Simulation summary

La2InGa (110) surface (P4/mmm), d_slab = 8.0 Å by DFT-HSE06 => work function 3.4 eV
Cr2Te2BrI, Pb_Cr center (next to 2 Br and 4 Te) in a sheet, substituted fraction x = 1/12 by optPBE-vdW (remark: doubtful) => work function 5.6 eV
ZrAuZn2 (110) surface (Fm-3m), d_slab = 9.0 Å by DFT-HSE06 => work function 4.2 eV
TiV2, (110)-oriented slab, approx. thickness 9 Å, Sc instead of the outermost Ti by DFT-HSE06 => work function 4.0 eV
HfZr2Ti2N5 (110) surface (I4mm), d_slab = 6.6 Å by DFT-r2SCAN => work function 2.2 eV
Y6PtZn5 (010) surface (Cmmm), d_slab = 7.4 Å by HSE12s => work function 3.6 eV
Ba4SrAu (010) surface (P21/m), d_slab = 16.7 Å by DFT-HSE06 => work function 2.3 eV
Ti6PtTe2 (P-62m), (10-10) surface, 18.7 Å film by r2SCAN+SOC => work function 3.8 eV
ScZr2In3 (100) surface (Cmmm), d_slab = 8.8 Å by vdW-DF-cx => work function 4.0 eV
Fe4Co3 (10-11) surface (R-3m), d_slab = 10.1 Å by DFT-r2SCAN => work function 4.1 eV
MnFe5Co2 (010) surface (Cmm2), d_slab = 9.9 Å by DFT-PBEsol (remark: doubtful) => work function 5.0 eV
rutile vanadium(IV) oxide (110) surface, d_slab = 12.8 Å by DFT-PBEsol => work function 5.4 eV; vs expt.: VO2 (P21/c): work function 4.81 eV
V3P (110) surface (I-4), d_slab = 13.1 Å by DFT-HSE06 => work function 3.8 eV
Fe2PtPd (110) surface (P4/mmm), d_slab = 5.7 Å by HISS (remark: doubtful: the run may have ended in a false, metastable or unconverged electronic or spin state) => work function 4.6 eV
VPdS2 (11-20) surface (P-6m2), d_slab = 4.6 Å by DFT-r2SCAN => work function 4.8 eV
PtAgO2 (001) surface (P2/m), d_slab = 19.5 Å by DFT-PBEsol => work function 5.6 eV
Ta3W5 (P4/mmm), (110) surface, 4.5 Å film by DFT-r2SCAN => work function 4.7 eV
SnSeTe (100) surface (C2/m), d_slab = 17.5 Å by rMGGAC => work function 5.1 eV
TiCu2Al (10-10) surface (P63/mmc), d_slab = 7.1 Å by DFT (LDA) => work function 4.3 eV
LaZrNbN3 (100) surface (P21/m), d_slab = 11.2 Å by DFT-r2SCAN => work function 3.0 eV
Sr4IrPd (001) surface (C2/c), d_slab = 6.4 Å by r2SCAN+SOC => work function 2.5 eV
NbCo3Al2 (101) surface (P4/mmm), d_slab = 10.6 Å by DFT-HSE06 => work function 3.9 eV
AuInSn (110) surface (F-43m), d_slab = 7.0 Å by SCAN+rVV10 => work function 4.5 eV
FePt2, (10-10)-oriented slab, approx. thickness 15 Å, Os instead of the outermost Fe by DFT-HSE06 (remark: doubtful) => work function 4.9 eV